First-principles data

Task: estimate the transition-state theory on rev-vdW-DF2//r2SCAN+rVV10 result for tetrakis(dimethylamido)hafnium adsorbed on a full inhibitor layer of 3-hexyne (bound by hexyne → C6H9* + H*; 2.6 per nm²), less one molecule per cell, on clean C54-TiSi2(001) (1.57 nm² cell) (remark: not checked against measurements; the slab has a lower form; with estimated vibrations).
Answer: log10 of the rate constant of molecular desorption in s⁻¹ (150 °C) 4.0, log10 of the rate constant of molecular desorption in s⁻¹ (250 °C) 7.9 and log10 of the rate constant of molecular desorption in s⁻¹ (350 °C) 10.5

Task: estimate the transition-state theory on ωB97M-V//r2SCAN+rVV10 result for the reaction O-H* + Hf(NMe2)4 → O-Hf(NMe2)3* + HNMe2 (Hf(NMe2)4 = tetrakis(dimethylamido)hafnium) at a full inhibitor layer of benzotriazole (bound by benzotriazole + OH* → C6H4N3* + H2O; 4.2 per nm²), less one molecule per cell, on amorphous HfO2 film surface with an areal OH density of 6.7/nm² (1.19 nm² cell, gas at 10 Pa) (remark: not checked against measurements; a lower path may exist; a surface atom is drawn up, over an unknown barrier; an unconfirmed saddle; one patch of a glass that a learned potential made; with estimated vibrations).
Answer: log10 of the net rate per site in s⁻¹, ignoring competing reactions (150 °C) -23.6, log10 of the net rate per site in s⁻¹, ignoring competing reactions (250 °C) -20.1 and log10 of the net rate per site in s⁻¹, ignoring competing reactions (350 °C) -17.8